At the DFT (r2SCAN) level, Si dangling bond back-bonded to two N and one O near the Si2N2O/Si(001) interface (3.5 Å into the amorphous Si2N2O from interface 1, total charge 0, reaction: Si-H + H2O → Si-OH + H2) (remark: one path at one site in one model; only H's modes are counted; not checked against measurements) shows a zero-point vibrational energy (ZPVE) correction to the forward barrier height, with H of -0.169 eV, a ΔZPE of the forward barrier for D of -0.119 eV, a zero-point shift of the backward barrier, protium of -0.038 eV, a zero-point energy correction to the reverse barrier for deuterium of -0.027 eV, a reaction-energy shift from zero-point motion for ¹H of -0.131 eV and a zero-point energy correction to the reaction energy, with deuterium of -0.093 eV. According to HSE06 on r²SCAN geometries, an O atom (bonded to 2 In and 2 Ga at 1.93 to 2.26 Å) in amorphous In-Ga-O with In:Ga = 1:2 (no defects, quench #2) (remark: such values missed their lab check; a learned potential made the glass) has an electric quadrupole coupling constant C_Q of the O-17 nucleus of 2.22 MHz. According to RPBE-D3//r²SCAN+rVV10, BCl3 on bare C-type (bixbyite) In2O3(111) (coverage 0.56 × 10¹⁴ cm⁻², molecular state) (remark: not checked against measurements; at best metastable, as a reacted form is lower in r2SCAN+rVV10) has an adsorption energy, negative when adsorption is favourable of -1.91 eV. According to HSE06 on r²SCAN geometries, an O atom (bonded to 4 Zn; 3.22 Å from the defect) at an O vacancy holding one H (charge +1; as H on metal; the missing O was bonded to 1 Ga and 2 Zn; nearest metals Ga at 1.9 Å, Zn at 2.0 Å, Zn at 2.6 Å, Zn at 2.8 Å and Zn at 2.9 Å) in amorphous Ga-Zn oxide (Ga:Zn = 1:5) (remark: such values missed their lab check; a learned potential made the glass; includes a lasting rearrangement of the glass; the sign means little, as η is near 1) has an electric quadrupole coupling constant C_Q of the O-17 nucleus of -2.43 MHz. According to ωB97X-D3(BJ), gaseous AlF2(NH2) (name: amidodifluoroaluminium) has an Al partial atomic charge (Hirshfeld) of 0.75 e, a Hirshfeld partial charge on each fluorine atom of -0.30 e and a Hirshfeld fragment charge of the amide (NH2) ligand of -0.15 e. At the r²SCAN+rVV10 with HSE06 band edges level, Er at the Sb position in antimonselite (antimony selenide) (at the 4c site, 6-fold coordinated by selenium (mean distance 2.95 Å), erbium and antimony chemical potentials of 0 and 0 eV with the elements taken as zero) (remark: the guest's 4f shell is frozen; not checked against measurements) shows a formation energy E_f of the defect with charge +2 for a Fermi level at the top of the valence band of -4.87 eV, a formation energy E_f of the defect with charge +1 for a Fermi level at the top of the valence band of -4.30 eV, a formation energy E_f of the defect with charge 0 for a Fermi level at the top of the valence band of -4.33 eV, a formation energy E_f of the defect with charge -1 for a Fermi level at the top of the valence band of -2.73 eV, a formation energy E_f of the defect with charge -2 for a Fermi level at the top of the valence band of -1.76 eV and a midgap formation energy of -4.33 eV. According to ωB97X-D3(BJ), gas-phase abstraction from SiH2Cl2 by atomic hydrogen to form SiH2Cl and HCl has a new H–Cl bond length in the second product of 1.28 angstrom and a Mayer bond order (MBO) of the newly formed H–Cl bond in the second product of 0.99. At the r²SCAN+rVV10 level, MoCl5 adsorbed on a full inhibitor layer of benzotriazole (bound by benzotriazole → C6H5N3*; 2.0 per nm²) on clean (110) facet of W (surface cell area 1.48 nm²) shows a closest Cl···H contact, Cl of the molecule to H of an inhibitor of 2.19 angstrom, a nearest-neighbour distance from the molecule's Cl to surface W of 2.60 angstrom, a closest Mo···N contact, Mo of the molecule to N of an inhibitor of 2.30 angstrom, a h(Mo) of the precursor above the uppermost heavy atom of the unperturbed layer of 0.3 angstrom and a net Bader charge of the adsorbed molecule of -0.95 e.